r2SCAN meta-GGA gives triclinic Nb3Ge [P1] a net spin moment of 0.00 μB/atom. r2SCAN meta-GGA predicts that monoclinic Be13C5N2 [Cm] has a cell volume per atom of 7.0 Å³/atom.